First-principles data

At the MACE-MPA-0 (machine-learned potential) level, cubic TlPdZrLi (P4̄3m) shows an enthalpy of formation of -0.33 eV per atom.